Simulation summary

TiWNi2 in P4/mmm, (110) surface, 7.5 Å film by GGA-PBE => work function Φ 3.56 eV
ScInAl<sub>2</sub>S<sub>6</sub> in R3, No. 146, Hg substituting for Al (Hg<sub>Al</sub>) (site 2 of 2), doped with 12.5% mercury by TPSS (remark: doubtful) => net spin magnetisation per cell 0.056 μB, largest local spin magnetic moment μ<sub>spin</sub> 0.005 μB
BaPb<sub>3</sub>S<sub>2</sub>O<sub>10</sub> in Cm, No. 8 by PW91 => atomic volume 17.1 Å3/atom
WS<sub>2</sub>, neutral S vacancy (V<sub>S</sub>) in a sheet, tungsten-rich, 36 atoms/cell by GGA-PBE => formation energy 1.58 eV
HfSnS<sub>4</sub> in Imma, No. 74, Br substituting for S (Br<sub>S</sub>) (next to 2 Hf and 1 Sn), 1-in-16 replacement by GGA-PBEsol (remark: doubtful: it includes the strain energy of another functional's geometry) => energy of substitution -0.70 eV
zincblende CdSe in F-43m, No. 216, (110) slab, film thickness 6.6 Å by HSE06@PBE => theoretical smallest valence-to-conduction band gap at the same k-point 2.229 eV [expt.: bulk CdSe (sphalerite, F-43m): band gap = 1.7 eV (300 K, direct)]
RbSn2AsBr2 in P-6m2, no. 187, selenium incorporated on the bromine sublattice, 1 of 8 replaced by DFT-LDA (remark: doubtful) => net spin magnetisation per cell 0.000 μB, largest local spin magnetic moment μ<sub>spin</sub> 0.000 μB
Mg<sub>3</sub>SnSe<sub>4</sub> in Pm-3m, No. 221 by GGA-PBE => DOS near E<sub>F</sub> (about ±0.4 eV) 0.083 states/eV per atom, modulus of rigidity (Hill average) 33.85 GPa, E<sub>VRH</sub> 84.63 GPa, max. Γ phonon freq. (computed cell) 150.0 1/cm, Poisson's ratio (Voigt–Reuss–Hill average) 0.250, longitudinal sound speed in the polycrystalline material 4.702 km/s